Simulation summary

Formula & Space group & System & Theory & Remark & Result \\
\hline
ordered In0.25Ga0.25Al0.5N & Cm & +4.5% [001] uniaxial strain, lateral dimensions fixed & PET-MAD-S 1.6 (machine-learned potential) & - & energy relative to the unstrained cell 23.82 meV/atom; uniaxial stress, positive in tension 13.87 GPa \\
MgO4PtTi & Imma & uniaxial strain ε = -1% along [001] & MACE-MPA-0 (machine-learned potential) & - & energy relative to the unstrained cell 0.188 meV/atom; uniaxial stress, positive in tension -0.454 GPa \\
C6Si5Sn & R3 & -2.25% [1-100] uniaxial strain, lateral dimensions fixed & PET-OMat-S (machine-learned potential) & - & energy relative to the unstrained cell 7.866 meV/atom; uniaxial stress, positive in tension -10.08 GPa \\
InGaSb2 & P3m1 & -2% biaxial strain in the (10-10) plane & DFT-PBEsol & - & energy relative to the unstrained cell 7.764 meV/atom; mean in-plane stress, positive in tension -1.907 GPa \\
Al2O6SrTi & Imm2 & -3% (010) biaxial strain & DFT-PBE & doubtful & energy relative to the unstrained cell 19.32 meV/atom \\
HfNTi & Cmmm & -3% [010] uniaxial strain, lateral dimensions fixed & PET-OMAD-S (machine-learned potential) & - & energy relative to the unstrained cell 15.48 meV/atom; uniaxial stress, positive in tension -12.59 GPa \\
MoSTe & R3m & +2.4% (0001) biaxial strain & vdW-DF-cx & - & energy relative to the unstrained cell 14.55 meV/atom; mean in-plane stress, positive in tension 4.580 GPa \\
ordered Ga0.75Al0.25N & Pm & [010], [001] shear strain component = +3% & MACE-MPA-0 (machine-learned potential) & - & energy relative to the unstrained cell 3.310 meV/atom; shear stress 3.099 GPa \\
HfZrTi2Si8 & Amm2 & -1% biaxial strain in the (001) plane & PET-OMat-S (machine-learned potential) & - & energy relative to the unstrained cell 2.761 meV/atom; mean in-plane stress, positive in tension -2.883 GPa \\
ordered Hf0.5Zr0.5Se5 & - & 2D sheet, both in-plane lattice constants changed by -0.5% & DFT (LDA) & - & energy relative to the unstrained cell 0.607 meV/atom; mean in-plane stress, positive in tension -0.471 N/m \\
Co2NiPt & C2/m & +1.2% (001) biaxial strain & MACE-MPA-0 (machine-learned potential) & - & energy relative to the unstrained cell 3.456 meV/atom; mean in-plane stress, positive in tension 3.638 GPa \\
O2Si & Ima2 & +1.6% biaxial strain parallel to (001), zero out-of-plane strain & PET-MAD-S 1.6 (machine-learned potential) & - & energy relative to the unstrained cell 3.941 meV/atom; mean in-plane stress, positive in tension 2.141 GPa \\
SrCa6Cd & P4/mmm & +1.6% biaxial strain in the (001) plane, other dimensions held & PET-OMat-S (machine-learned potential) & doubtful: it relaxed to a cell whose proportions differ from the given one's by over 8% & energy relative to the unstrained cell 2.228 meV/atom; mean in-plane stress, positive in tension 0.554 GPa \\
ordered BiTe0.5Se0.5 & P3m1 & uniaxial strain ε = -1.5% along [1-100] & GFN1-xTB (tight binding) & - & energy relative to the unstrained cell 0.785 meV/atom; uniaxial stress, positive in tension -0.579 GPa \\
YScInN3 & C2/m & +2.25% shear strain between [010] and [001] & DFT-r2SCAN & - & energy relative to the unstrained cell 2.751 meV/atom; shear stress 3.018 GPa \\
CHfTi & R3m & -1% (0001) biaxial strain & MACE-MPA-0 (machine-learned potential) & - & energy relative to the unstrained cell 3.213 meV/atom; mean in-plane stress, positive in tension -3.544 GPa \\